Computed values

[r2SCAN+SOC] Sn8Ba3Li4 (C2/m), conduction electrons (remark: The undoped crystal's own electrons and holes change the coefficient by 10 μV/K or more up to 10²⁰ per cm³ at 300 K, up to 10²¹ at 600 K and up to 10²¹ at 900 K, and the second set's often at heavier doping and lower temperature too. Those values hang on the overlap, and on giving electrons and holes the same relaxation time. r2SCAN can close a real gap. HSE06 gives these bands no gap): Seebeck coefficient (1e+18 cm⁻³ doping, 300 K) = -37 μV/K, Seebeck coefficient (1e+19 cm⁻³ doping, 300 K) = -37 μV/K, Seebeck coefficient (1e+20 cm⁻³ doping, 300 K) = -36 μV/K, Seebeck coefficient (1e+21 cm⁻³ doping, 300 K) = -7 μV/K
[DFT-r2SCAN] Nb2CS MAX phase: plasma energy ħω_p along a = 5.7 eV, ωp (E ∥ c) = 2.8 eV
[r2SCAN+rVV10] AlAuSe2 (P42/m), 300 K: cubic anharmonic force as a percentage of the harmonic force at classical thermal displacements = 21, percent 4-phonon contribution to τ⁻¹ of heat-carrying phonons = 10, Wigner coherence term as a percentage of total κL = 3
[DFT-r2SCAN] PdBaGe3 (I4mm): rms Fermi velocity = 0.78 ×10⁶ m/s, logarithmic moment ωln of the Eliashberg function = 13 meV, Allen–Dynes root-mean-square phonon frequency ω2 = 15 meV, Eliashberg function moment 2∫ω α²F(ω) dω = 110 meV², phonon energy at 50% of the integrated e-ph coupling strength λ = 14 meV, energy of the highest-frequency phonon mode = 26 meV
[DFT-r2SCAN] SrHCl (P4/nmm): ion-clamped dielectric constant = 3.33, lattice contribution to the permittivity ε_latt = 5.23, RI = 1.82, birefringence Δn = 0.003, electronic zero-frequency reflectivity R(0) = 0.085, electronic polarizability αe = 6.13 Å³ per formula unit
[DFT-r2SCAN] trilithium nitride (P6/mmm) (remark: has imaginary modes; without LO-TO splitting): highest Γ-point phonon frequency = 681 cm-1
[r2SCAN+SOC] dirubidium chromate (Pnma), positive charge carriers (holes) (remark: The holes are so heavy that they may hop rather than move in bands, which the calculation assumes): Seebeck coefficient (1e+18 cm⁻³ doping, 600 K) = 849 μV/K, Seebeck coefficient (1e+19 cm⁻³ doping, 600 K) = 650 μV/K, Seebeck coefficient (1e+20 cm⁻³ doping, 600 K) = 452 μV/K, Seebeck coefficient (1e+21 cm⁻³ doping, 600 K) = 254 μV/K
[r2SCAN+rVV10] MoWSe3S (P3m1): W root mean square displacement (1D RMSD) at 0 K = 0.027 Å, Mo root mean square displacement (1D RMSD) at 0 K = 0.032 Å, Se root mean square displacement (1D RMSD) at 0 K = 0.036 Å, S root mean square displacement (1D RMSD) at 0 K = 0.044 Å
[r2SCAN+U+rVV10] InSnVF6 (P1): largest phonon frequency in the Brillouin zone = 597 cm-1, frequency of the uppermost LO branch as q → 0 = 597 cm-1, first moment of the normalized phonon density of states = 229 cm-1, Debye temperature θD from the average phonon frequency = 439 K, widest phononic band gap = 27 cm-1, zero-point energy = 42.6 meV/atom
[DFT-r2SCAN] ZnCaSi2N4 (I-4), 600 K: 50% quantile of the κL-weighted phonon frequency distribution for a 100 nm grain size = 91 cm-1, 90% quantile of the κL-weighted phonon frequency distribution for a 100 nm grain size = 465 cm-1
[r2SCAN+SOC] BiGaCo2Nb2 (I-42d), positive charge carriers (holes) (remark: The undoped crystal's own electrons and holes change the coefficient by 10 μV/K or more up to 10¹⁹ per cm³ at 900 K, and the second set's often at heavier doping and lower temperature too. Those values hang on the gap, and on giving electrons and holes the same relaxation time. HSE06 gives these bands a gap of 1.25 eV): Seebeck coefficient (1e+18 cm⁻³ doping, 300 K) = 590 μV/K, Seebeck coefficient (1e+19 cm⁻³ doping, 300 K) = 399 μV/K, Seebeck coefficient (1e+20 cm⁻³ doping, 300 K) = 250 μV/K, Seebeck coefficient (1e+21 cm⁻³ doping, 300 K) = 139 μV/K
[HSE06+SOC] K2SrCdSb2 (Pmc21): undoped conductivity σ along lattice vector a divided by scattering time τ at 600 K = 0.0032 ×10¹⁸ per Ω m s, undoped conductivity σ along lattice vector a divided by scattering time τ at 900 K = 0.066 ×10¹⁸ per Ω m s, intrinsic b-axis conductivity per unit relaxation time (σb/τ) at T = 600 K = 0.0013 ×10¹⁸ per Ω m s, intrinsic b-axis conductivity per unit relaxation time (σb/τ) at T = 900 K = 0.024 ×10¹⁸ per Ω m s, σc/τ (undoped, 600 K) = 0.0024 ×10¹⁸ per Ω m s, σc/τ (undoped, 900 K) = 0.043 ×10¹⁸ per Ω m s
[DFT-r2SCAN] RbSrCO3F (P-6m2) (remark: signs depend on the cell's orientation): r22^ion = -1.89 pm/V
[DFT-r2SCAN] Cu3Er2RbS5 (Cmcm): mean Rb on-site force constant = 38 N/m, mean Er on-site force constant = 142 N/m, mean Cu on-site force constant = 49 N/m, mean S on-site force constant = 123 N/m
[HSE06+SOC] HgZnSe2 (Pna21): Seebeck coefficient S (undoped, DOS scattering, 600 K) = -801 μV/K, Seebeck coefficient S (undoped, DOS scattering, 900 K) = -528 μV/K
[DFT-r2SCAN] CuPt-ordered GaAlAs2 (R3m) (remark: signs depend on the cell's orientation): r22^ion = -0.70 pm/V, r33^ion = 0.89 pm/V, r13^ion = -0.33 pm/V, r51^ion = -0.44 pm/V
[DFT-r2SCAN] ScErS3 (Pnma): rms vibrational amplitude of Er in the a direction at 298 K = 0.079 Å, RMS atomic displacement (Er, b axis, 298 K) = 0.125 Å, rms thermal displacement of Er atoms parallel to c at 298 K = 0.096 Å, rms vibrational amplitude of Sc in the a direction at 298 K = 0.081 Å, RMS atomic displacement (Sc, b axis, 298 K) = 0.088 Å, rms thermal displacement of Sc atoms parallel to c at 298 K = 0.091 Å
[HSE06+SOC] Ba2Sn (Pnma), holes: Seebeck coefficient (1e+18 cm⁻³ doping, 600 K) = 219 μV/K, Seebeck coefficient (1e+19 cm⁻³ doping, 600 K) = 314 μV/K, Seebeck coefficient (1e+20 cm⁻³ doping, 600 K) = 154 μV/K, Seebeck coefficient (1e+21 cm⁻³ doping, 600 K) = 74 μV/K
[HSE06+SOC] NbO2 (C2/m), electrons: maximum power factor divided by relaxation time at room temperature = 7.2 ×10¹⁰ W/(m K² s), maximum power factor divided by relaxation time at 600 K = 16 ×10¹⁰ W/(m K² s), maximum power factor divided by relaxation time at 900 K = 22 ×10¹⁰ W/(m K² s)
[r2SCAN+U] CrCoNiO4 (P4122): Ni root mean square displacement (1D RMSD) at 298 K = 0.064 Å, Co root mean square displacement (1D RMSD) at 298 K = 0.068 Å, Cr root mean square displacement (1D RMSD) at 298 K = 0.060 Å, O root mean square displacement (1D RMSD) at 298 K = 0.071 Å
[DFT-r2SCAN] Ba2CaSeO6 (Fm-3m): average energy of the polar longitudinal-optic modes = 60 meV
[DFT-r2SCAN] Zr3Ni4Sb2As2 (I-42m), at 300 K: cubic anharmonic force as a percentage of the harmonic force at classical thermal displacements = 14, percent 4-phonon contribution to τ⁻¹ of heat-carrying phonons = 4, Wigner coherence term as a percentage of total κL = 3
[DFT-r2SCAN] barium zirconium borate (R-3c), 300 K: 50% quantile of the κL-weighted phonon frequency distribution for a 100 nm grain size = 74 cm-1, 90% quantile of the κL-weighted phonon frequency distribution for a 100 nm grain size = 245 cm-1
[DFT-r2SCAN] lithium holmium tetraphosphate (C2/c), 300 K: cubic anharmonic force as a percentage of the harmonic force at classical thermal displacements = 13, percent 4-phonon contribution to τ⁻¹ of heat-carrying phonons = 13, Wigner coherence term as a percentage of total κL = 12